First-principles data

Formula, Case, Method, Minimum Nb–F bond length [angstrom], Nb-F bond length (max) [angstrom], r(Nb_ads–Cu_surf) [angstrom], Vertical distance above the highest heavy atom of the adsorbate-free surface [angstrom]
adsorbate-free Cu(111), "Nb atom (bonded to 5 F, and to Cu of the surface) of intact adsorbed NbF5, coverage 1.14 per nm²", r2SCAN+rVV10, 1.84, 1.89, 3.06, 2.8